DFT results

Q: What does r²SCAN give for Be(Ga)–S(As) in cubic gallium arsenide (charge 0, atom: As with 1 Be at 2.30 Å and 3 Ga at 2.44 to 2.46 Å, 2.3 Å from the defect)?
A: The QTAIM atomic charge of As in the ground state is -0.92 e and the change in As Bader charge relative to the perfect crystal is -0.25 e.

Q: What does r2SCAN on r2SCAN+rVV10 geometries give for a surface As atom (bonded to Ga and As, and to Cl of the adsorbate; 0.1 Å above the adsorbate-free surface's top heavy atom) beside reacted ClF3 (split into Cl (on As and In), F (on Ga), F (on In) and F (on Ga and In)) on bare In0.5Ga0.5As(110) (coverage 0.69 per nm²) (remark: the alloy is an ordered stand-in; other products may be lower)?
A: The atoms-in-molecules (AIM) charge on As in the ground state is 0.22 e.

Q: What does r²SCAN give for Si on Al's site next to Te on As's site in zinc-blende AlAs in F-43m (charge 0)?
A: The average Bader charge of 3 As atoms 2.6 Å from the defect center is -1.72 e, the average Bader charge of 3 Al atoms 3.9 Å from the defect center is 1.98 e, the average Bader charge of 2 Al atoms 4.0 Å from the defect center is 1.99 e, the average Bader charge of 3 Al atoms 4.2 Å from the defect center is 1.99 e, the average Bader charge of 3 As atoms 5.0 Å from the defect center is -1.98 e and the QTAIM charge of a single As atom 6.4 Å away from the defect centre is -1.99 e.